Calculated properties

HSE06 run on trigonal UBi2O6 (No. 164), (0001) biaxial strain, ε = +3% finished: calculated lowest direct band-gap energy E_dir = 3.147 eV, hole eff. mass (directional harmonic avg.) = 1.731 m_e
r2SCAN+SOC run on orthorhombic NbMoB2 (No. 38), using the CrMoB2 cell parameters finished: density of states within about 0.2 eV of the Fermi energy = 0.319 states/eV per atom
rVV10 run on tetragonal V8Cr (No. 139), using the Ti8Cr cell parameters finished: calculated band gap = 0.0 eV
PBEsol run on rock-salt InN (Fm-3m) finished: Young's modulus E in the Hill approximation = 263.0 GPa
PBEsol run on orthorhombic ordered Sn0.25Ge0.75Te (No. 47) finished: formation enthalpy = -0.1 eV atom⁻¹
GFN1-xTB (tight binding) run on orthorhombic InAl4P4N (No. 44) finished: average volume per atom = 20 Å^3/atom
LAK run on tetragonal AgAlSiTe4 (No. 82), uniaxial strain ∥ [001]: +1.6% finished: E(ε) − E(0) = 0.690 meV/atom, uniaxial normal stress (compression negative) = 0.436 GPa
OFR2 run on Ni2GaS4 (Fd-3m) finished: calculated band gap = 0.0 eV